Computed values

IrLu4O12Sc2 (P1)
functional: HSE
density: 8.317 g/cm³
mean distance to the nearest neighbour: 2.027 Å
lattice constant a: 6.200 Å
lattice constant b: 6.241 Å
lattice constant c: 6.309 Å
mean distance from Sc to its 6 nearest neighbours: 2.155 Å

As2BiPt2Sb (P2_1)
functional: r²SCAN
density: 11.42 g/cm³
mean distance to the nearest neighbour: 2.582 Å
lattice constant a: 6.327 Å
lattice constant b: 6.327 Å
lattice constant c: 6.327 Å
β of the conventional cell: 91.20 °

Cr3MoC2 (Fmm2)
functional: r²SCAN
density: 7.892 g/cm³
mean distance to the nearest neighbour: 2.157 Å
lattice constant a: 4.709 Å
lattice constant b: 7.070 Å
lattice constant c: 6.976 Å
mean distance from Cr to its 4 nearest neighbours: 2.170 Å

Ga13N2 (R-3m)
functional: r²SCAN
density: 5.394 g/cm³
mean distance to the nearest neighbour: 2.136 Å
lattice constant a: 7.439 Å
lattice constant c: 18.01 Å
mean distance from N to its 4 nearest neighbours: 1.963 Å